At the CCSD(T)//ωB97X-D3(BJ) level, gaseous CoH(chd) (name: (1,3-cyclohexadiene)hydridocobalt) (remark: not checked against measurements; spin-contaminated) shows a VIE of 7.57 eV, a first adiabatic ionization energy (cation relaxes to a rearranged structure) of 6.75 eV and a vertical electron affinity EA_v of 0.44 eV.
At the r2SCAN molecular dynamics level, one impact of a neutral 50 eV Ar atom on bare (100) face of Si<sub>0.5</sub>Ge<sub>0.5</sub> reconstructed into a p(2×2) pattern of tilted dimers (polar angle 75° from the surface normal, flight line 1.37 Å from Ge 1.4 Å down from the top and 1.78 Å from Si 0.9 Å down from the top, slab temperature 0 K, depth = distance below the highest host atom, negative if above) (remark: one trajectory, not a mean) shows a distance between the projectile and the closest atom at time 0.8 fs of 3.91 Å, a distance between the projectile and the closest atom at time 5 fs of 3.59 Å, a distance between the projectile and the closest atom at time 9.2 fs of 3.37 Å, a distance between the projectile and the closest atom at time 13.4 fs of 3.27 Å, a distance between the projectile and the closest atom at time 17.6 fs of 3.29 Å and a distance between the projectile and the closest atom at time 21.8 fs of 3.45 Å.
At the rev-vdW-DF2 level, an ordered monolayer of the carboxylic acid C8H8O2 (R-COOH → RCOO* + ½ H2, R = benzyl) on bare (110) surface of RuAl (coverage 3.19 molecules nm⁻², 2 per surface cell) (remark: not checked against measurements; r2SCAN+rVV10's magnetism here may be an artefact; a ring has leant over, and binds through its carbons) shows a monolayer formation energy per molecule from the uncoated substrate and the vapor (negative values favorable) of -2.05 eV and a reaction energy per unit area relative to the uncoated surface and gas-phase molecules (negative = favorable) of -6.5 eV/nm².
According to r2SCAN+rVV10//rev-vdW-DF2, the reaction HCOOH* → HCOO* + H* on Rh(111) precovered with 1.9 (EtCp) per nm² (1.57 nm² cell) (remark: the same calculation in rev-vdW-DF2 missed its lab check on clean surfaces' barriers; the slab's lower magnetic state isn't used) has an activation energy (E<sub>a</sub>) relative to the adsorbed reactant state of 0.14 eV and a reverse reaction barrier with respect to separately adsorbed products of 1.02 eV.
At the rev-vdW-DF2 level, CH<sub>2</sub>CH<sub>2</sub>I adsorbed on (110)-oriented molybdenum after prior adsorption of 2.3 C₅H₅ groups per nm² (cell cross-section 1.75 nm^2) (remark: an adsorbed state may be short-lived) shows a nearest-neighbour C_ads–Mo_surf distance of 2.29 Å, a nearest-neighbour H_ads–Mo_surf distance of 2.06 Å, a longest carbon-hydrogen bond length in the adsorbate of 1.15 Å, a d_C–C of the adsorbed species of 1.49 Å and an adsorbate C–I bond length of 2.33 Å.
At the r2SCAN on r2SCAN+rVV10 geometries level, a C atom (in CH3O; bonded to 3 H and O) of the adsorbed product of the step MeOH → OMe* + H* (MeOH dissociates at a bond to H) on unpassivated germanium (100) in the p(2×2) tilted-dimer structure (adsorbed at a surface density of 0.78 × 10¹⁴ per cm²) (remark: the product may have lower forms) shows a C Bader charge (ground state) of 0.49 e, a QTAIM charge of C in the presence of the core hole, including the hole's charge of -0.58 e and a Bader electron gain ΔN of the adsorbate in response to core ionization (overestimates the transferred charge) of 0.22.
At the GGA-PBEsol level, zinc-site arsenic in zincblende ZnSe (F-43m) (q = +1) (remark: from a small supercell, whose images affect the defect strongly) shows an onsite force constant Φ<sub>ii</sub> of the arsenic atom along any direction of 7.4 eV/Å².
At the r2SCAN ΔSCF level, an O atom (neighbours Zn at 1.84 Å (which has 4 O), Ga at 1.87 Å (4 O), In at 2.16 Å (6 O); 2.16 Å from the defect) at an O vacancy (charge +2; the missing O was bonded to 1 In, 1 Ga and 1 Zn; nearest metals In at 2.1 Å, Ga at 2.1 Å, Zn at 2.4 Å, In at 3.2 Å and Ga at 3.3 Å) in amorphous In-Ga-Zn oxide (In:Ga:Zn = 3:1:1) (remark: not checked against measurements; a learned potential made the glass; without the cell's charged background, about 0.2 eV higher per unit of positive charge) shows an oxygen 1s core-level binding energy minus its mean value in the film without defects of 0.28 eV.
At the HISS level, an O interstitial near the Al<sub>2</sub>SiO<sub>5</sub>/GaN(0001) interface (1.3 Å into the GaN from interface 2, the N face, (000-1), of GaN against Al2SiO5, bonded to 4 Ga at charge +2, bonded to 3 Ga at charge -2) (remark: one site in one model; includes a wider rearrangement of the stack; the same calculation in HSE06 missed its lab check) shows a U_eff (q = 0) of 1.65 eV and a U_eff (q = -1) of -0.27 eV.
According to r2SCAN-D4/SMD//B3LYP-D4, the aqueous cleavage of the Ta-O bond of TaO(OH)2-OTaO(OH)2 (a cluster model of Ta2O5) by H3PO4 (6 further explicit waters, etchant at 1 mol/L, a path on which the metal first binds the new group) (remark: this method missed its lab check; includes the metal's uptake of water; the metal may hold too few waters; forms with a further bridge, which can be much lower, were left out) has a Gibbs free energy change from the separated reactants to the product complex at 25 °C of -99.1 kJ/mol.
At the r2SCAN ΔSCF on r2SCAN+rVV10 geometries level, a surface N atom (bonded to 3 Ti, and to Al of the adsorbate; level with the adsorbate-free surface's top heavy atom) beside the adsorbed product of the step N-H* + AlCl3 → N-AlCl2* + HCl on TiN(111), with a full layer of NH in the places of the next N (coverage 1.08 per nm²) (remark: its lab check passed, but had no case like this; an idealized termination; the product may have lower forms) shows a binding energy of the N 1s photoemission line (zero at the Fermi level, calibrated using one measured line) of 395.98 eV, a N 1s chemical shift referenced to the substrate's own N 1s line of -1.24 eV, a ΔBE_initial(N 1s) vs. substrate peak of -1.38 eV and a relaxation contribution to the N 1s chemical shift with respect to the substrate peak of 0.14 eV.
According to r²SCAN, hexagonal Be (P6<sub>3</sub>/mmc) (sheared along [2-1-10] on (0001), cell otherwise free to relax) has a strain along the plane normal under 17.5% shear of 2.1 %, a strain along the plane normal under 19.2% shear of 2.4 % and a strain along the plane normal under 21% shear of 2.8 %.
At the HSE level, lanthanum-site germanium adjacent to oxygen-site nitrogen in hexagonal La<sub>2</sub>O<sub>3</sub> (P-3m1) (charge-state-specific ground-state geometry) (remark: an unsure charge correction; not checked against measurements) shows a d(E<sub>T</sub> − E<sub>V</sub>)/dp, +3/+2 level of -37 meV/GPa and a pressure coefficient of the (+3/+2) transition level relative to the conduction band, as depth below the CBM of 42 meV/GPa.
According to HSE, In on Al's site near the interface of amorphous Al2O3 on amorphous InGa3Zn2O8 (0.0 Å into the amorphous InGa3Zn2O8 from interface 2, at a site bonded to 4 O) (remark: one site in one model; shallow levels aren't counted) has a lowest-formation-energy charge state with the Fermi level at the valence band edge of amorphous InGa<sub>3</sub>Zn<sub>2</sub>O<sub>8</sub> of 2 e and a stable charge state with the Fermi level at the conduction band minimum of a-InGa<sub>3</sub>Zn<sub>2</sub>O<sub>8</sub> of 0.00 e.
At the HSE06 on r2SCAN geometries level, an O atom (bonded to 1 In and 3 Zn at 1.93 to 2.23 Å) in amorphous mixed oxide of indium, gallium and zinc in the atomic proportions 2:1:3 (undefected host, quenched structure no. 6) (remark: such values missed their lab check; a learned potential made the glass) shows a ¹⁷O quadrupolar coupling constant C_Q of -3.01 MHz.
According to HISS, Si on Ga's site with added H near the interface of Al2O3 on GaN(0001) (6.1 Å into the GaN from interface 1, the Ga face, (0001), of GaN against Al2O3) (remark: one site in one model; the passivant doesn't stay bonded at the defect; not checked against measurements) has an energy change upon passivation, with atoms supplied by or released as H<sub>2</sub> molecules and the Fermi energy at the center of the GaN bandgap (negative when exothermic) of 1.17 eV.
At the HSE level, a substitutional magnesium atom adjacent to a substitutional silicon atom in diamond (C) (charge-state-specific ground-state geometry) shows a relaxation volume of the defect with charge +1, electron chemical potential at the VBM of 15.7 Å³, a V<sub>rel</sub> (q = +1, E<sub>F</sub> = CBM) of 16.5 Å³, a (dE_f/dε_∥)_min over orientations, (001) biaxial strain, tension positive, q = +1, E<sub>F</sub> = E<sub>VBM</sub> of -878 meV/%, a maximum dE_f/dε over defect orientations for biaxial tensile strain in the (001) plane, q = +1, E<sub>F</sub> at the VBM of -775 meV/%, a dE_f/dε for uniaxial stress ∥ [110] (ε > 0 in tension, q = +1, E<sub>F</sub> = E<sub>VBM</sub>, min. over orientations) of -577 meV/% and a max ∂E<sub>form</sub>/∂ε for [110] uniaxial stress, tension positive, maximum taken over orientations, charge state q = +1, ε<sub>F</sub> = VBM of -221 meV/%.
According to DD-PBE0 on HSE06 geometries, silicon-site vanadium adjacent to a silicon monovacancy in 4H-SiC (4H polytype, charge -2, spin 1/2, on the hexagonal site of Si and the quasi-cubic site of Si, about C1 symmetry, nucleus: Si with 4 C at 1.83 to 1.91 Å, 1.83 Å from the atom with the most spin, the higher in isotropic coupling's size of 2 such) (remark: the ground state is unsure; the isotropic part lacks core polarization) has a Si-29 contact hyperfine constant of 26.4 MHz and an anisotropic ²⁹Si hyperfine constant b (A∥ = a + 2b) of 0.92 MHz.
At the LDA on PBEsol geometries level, non-crystalline Ir<sub>72</sub>Ta<sub>18</sub>N<sub>10</sub> (from a melt-quench simulation) (remark: a learned potential made the glass) shows a Fermi-level density of states of 0.78 states/(eV atom).
At the r²SCAN level, GaAlAs<sub>2</sub> in the P-4m2 structure with 3.12% substitution of Ga by Si (3.4×10²⁰ cm⁻³) (ordered alloy supercell, periodic charge-neutral doping, pristine r2SCAN lattice constants, SOC not included) (remark: not checked against measurements) shows a band velocity at E<sub>F</sub> normalised to the undoped value after correction for band folding by the dopant array of 0.96, a band-unfolding weight on the Fermi surface of 85 %, a fraction of the band's weight on silicon at the Fermi surface of 7.2 % and a projected weight of the undoped band on the atom to be replaced, at the Fermi surface of 1.6 %.
At the PBE0-D3(BJ)/SMD//B3LYP-D4 with no outer waters level, the aqueous conversion of [Co(C10H13N2O8)(H2O)]⁻ (distorted octahedral, quartet, ligand bound by 2 amine N and 3 carboxyl O, protonated at carboxyl O) to [Co(C10H13N2O8)]⁻ (octahedral, quartet, ligand bound by 2 amine N and 4 carboxyl O, protonated at carboxyl O) (balanced by liquid water; ligand, in any protonation state: ethylenediaminetetraacetate) (remark: not checked against measurements) shows a standard Gibbs free energy change at 25 °C of -8.4 kJ/mol.
At the rev-vdW-DF2 level, the band of the antisymmetric N-C stretch of CH3 bonded to N (mixed with the rock of CH3 bonded to N; one mode per cell) at the reacting site after the step Si-H* + Mo(NtBu)2(NMe2)2 → Si-Mo(NtBu)2(NMe2)* + HNMe2 on Si(100)-(2×1):H with one H bonded to each Si of every dimer (supercell cross-section 1.2 nm²) (remark: the product may have lower forms) shows a harmonic wavenumber of 1143 cm^-1.
According to r²SCAN, dysprosium-site rhodium in cubic Dy<sub>2</sub>O<sub>3</sub> (Ia-3) (site 8a, first coordination shell 6 × O, average site–O distance 2.28 Å) (remark: the spin is unsure) has a number of unpaired electrons outside 4f shells in charge state +3 of 3, a number of unpaired electrons outside 4f shells in charge state +2 of 2, a number of unpaired electrons outside 4f shells in charge state +1 of 1, a number of unpaired electrons outside 4f shells in charge state 0 of 0.0, a number of unpaired electrons outside 4f shells in charge state -1 of 1 and a number of unpaired electrons outside 4f shells in charge state -2 of 2.
At the GGA-PBEsol level, HfSi2 (Cmcm) (C49 structure, axes c < a < b, in tension along [001], other stresses relaxed) shows a Cauchy stress at 1% tensile strain of 2.34 GPa, a Cauchy stress at 2.5% tensile strain of 5.67 GPa, a Cauchy stress at 5% tensile strain of 10.2 GPa, a Cauchy stress at 7.5% tensile strain of 13.6 GPa and a Cauchy stress at 10% tensile strain of 16.5 GPa.